Simulation summary

| compound | space group | system | method | remark | result |
|---|---|---|---|---|---|
| monoclinic HfO2 | P21/c | interstitial H next to interstitial O, charge +1, at a 3-fold site of O, C1 symmetry, local vibrational mode: the 2nd highest of 4, a bend or wag of H across its bond to O | RPBE at r2SCAN's lattice | - | harmonic wavenumber 886 cm-1 |
| hydroxylated wurtzite ZnO(10-10) slab bearing 3.0 terminal OH groups, 3.0 bridging OH groups and 3.0 H2O molecules per square nanometer | - | band of the O-H stretch of OH bonded to Zn (4 modes per cell), simulation cell of 1.3 nm² | rev-vdW-DF2 | such values missed their lab check in r2SCAN+rVV10 | intensity-weighted harmonic frequency ΣI_iω_i/ΣI_i 3679 cm-1 |
| AlN(0001) covered by 3/4 ML OH + 1/4 ML H2O at Al atop sites | - | band of the O-H stretch of hydrogen-bonded OH2 bonded to Al (the highest in wavenumber of 6 such; one mode per cell), simulation cell of 1.0 nm² | PBEsol | the slab has an unscreened polarization field | harmonic wavenumber 3072 cm-1 |
| α-Al2O3 | - | C–C complex (C_O–C_Al), charge +3, C1 symmetry, local vibrational mode: the 3rd highest of 4, shared by the defect's C and C | HSE06 at r2SCAN's lattice | its lab check passed, but had no case like this; the structure may be metastable in r2SCAN | harmonic wavenumber 1024 cm-1 |
| amorphous SiO2 surface with 4.1 OH groups per nm² | - | band of the antisymmetric C-H stretch of CH2 bonded to C and Si (mixed with the antisymmetric C-H stretch of CH2 bonded to two C; one mode per cell) at the reacting site after the step O-H* + Si(nPr)Cl3 → O-Si(nPr)Cl2* + HCl, simulation cell of 1.5 nm² | PBEsol | such values missed their lab check in r2SCAN+rVV10; one small patch, and a learned potential made the glass; the product may have lower forms | harmonic wavenumber 2995 cm-1 |
| gaseous GeOF2⁻ | - | doublet, anion of: difluorooxogermanium | ωB97X-D3(BJ) | - | ω_1 (harmonic, 6 modes in ascending order) 225 cm-1; ω_2 (harmonic, 6 modes in ascending order) 228 cm-1; ω_3 (harmonic, 6 modes in ascending order) 261 cm-1; ω_4 (harmonic, 6 modes in ascending order) 565 cm-1; ω_5 (harmonic, 6 modes in ascending order) 580 cm-1; ω_6 (harmonic, 6 modes in ascending order) 837 cm-1 |
| H/Si0.5Ge0.5(100)-(2×1) with two H per dimer (one on each atom) | - | band of the skeletal bend at Mo bonded to Cl, two O and Si (mixed with the Mo-Cl stretch of Cl bonded to Mo; one mode per cell) at the reacting site after the step Si-H* + MoO2Cl2 → Si-MoO2Cl* + HCl, simulation cell of 1.2 nm² | PBEsol | one random arrangement of the alloy; the product may have lower forms | harmonic wavenumber 317 cm-1 |
| 4H-SiC | P63mc | Ga on Si's site next to interstitial C, 4H polytype, charge -1, Cs symmetry, local vibrational mode: the 2nd highest of 2, in a phonon gap | r2SCAN | its lab check passed, but had no case like this | harmonic wavenumber 657 cm-1; harmonic frequency with ¹³C substituted for ¹²C at the defect C atom 654 cm-1 |